Computed values

SevenNet-0 (machine-learned potential) run on MoNbW2C2 [Pm] finished: lowest Γ-point phonon frequency excluding acoustic modes (imaginary reported as negative) = 100.3 1/cm
PET-MAD-S 1.6+D3(BJ) (machine-learned potential) run on Cs4TeHI [I4mm] finished: C44 = 4.18 GPa, Poisson's ratio (Voigt–Reuss–Hill average) = 0.297, speed of sound (longitudinal, polycrystalline) = 2.142 km s⁻¹, shear sound speed (polycrystalline) = 1.150 km s⁻¹, elastic Debye temperature θ_D = 106.9 K